DFT results

formula	symmetry	system	functional	remark	result	measured
Mg₂BeZn₂Te₅	I4̄m2, No. 119	uniaxial strain ε = -2.4% along [110]	MS2	doubtful: the result may owe much to the strain of another method's geometry	calculated lowest direct bandgap 2.182 eV	-
Sc₂CI₂	P3̄m1, No. 164	-0.5% (0001) biaxial strain	HSE06+D3	-	calculated lowest direct bandgap 1.949 eV; strain-induced change in total energy 0.720 meV per atom; mean biaxial stress (tension positive) -0.945 GPa	-
CsAcSe₂	P6₃/mmc, No. 194	constrained to the CsAcTe₂ lattice	HSEsol	-	calculated lowest direct bandgap 3.053 eV	-
Mg2GaVO6	R3	-	evGW0@r²SCAN	-	calculated lowest direct bandgap 4.480 eV	-
ordered Hf₀.₇₅Zr₀.₂₅O₂	Amm2, No. 38	-	GW (G0W0@HSE06)	-	calculated lowest direct bandgap 6.624 eV	-
CdBr2	-	sheet, +1% uniaxial strain in its plane, at right angles to a shortest lattice vector	HSE06 hybrid DFT	-	calculated lowest direct bandgap 4.263 eV	-
Cu₂CrSe₄	I4̄2m, No. 121	+2% [001] uniaxial strain, lateral dimensions fixed	HSE06 hybrid DFT	-	calculated lowest direct bandgap 1.040 eV	-
BaSiV₂O₈	P3̄m1, No. 164	-	HSE06 hybrid DFT	-	calculated lowest direct bandgap 4.467 eV	-
Al2SeSCl2	Pm	+2.4% uniaxial strain along [010], other dimensions held	rev-vdW-DF2	-	calculated lowest direct bandgap 3.304 eV	-
Ba₂CuAgSb₂	P6̄m2, No. 187	-	HSE06 hybrid DFT	-	calculated lowest direct bandgap 0.955 eV	-
C10H6Te2	P-1	-	HSE06+D3	-	calculated lowest direct bandgap 2.912 eV; hole effective mass mh* harmonically averaged over directions 2.228 m_e	-
WZ aluminium arsenide	-	uniaxial strain ε = -1% along [0001]	rVV10	-	calculated lowest direct bandgap 1.527 eV	unstrained AlAs (F-43m): smallest direct gap 3.02 eV (298 K, at zone centre)
ordered AlTe₀.₅Se₀.₂₅S₀.₂₅	R3m, No. 160	-	HSE06+D3(BJ)	-	calculated lowest direct bandgap 2.181 eV; hole effective mass mh* harmonically averaged over directions 0.380 m_e; polycrystalline shear modulus in the Voigt-Reuss-Hill approximation 22.13 GPa; VRH-averaged elastic modulus E 54.78 GPa; C11 95.21 GPa; C12 24.95 GPa	-
In₂Zn₂O₅	P3̄m1, No. 164	constrained to the Sc₂Zn₂O₅ lattice	r²SCAN+rVV10	-	calculated lowest direct bandgap 1.707 eV	-
C₁₀H₆P₄O₄	Fmmm, No. 69	-	DFT-LDA	-	calculated lowest direct bandgap 0.280 eV	-
Mg₂PbZnTe₄	Pm, No. 6	+1.5% [100] uniaxial strain, lateral dimensions fixed	HSE06 hybrid DFT	-	calculated lowest direct bandgap 2.085 eV; 50th-percentile optical transition energy 4.697 eV	-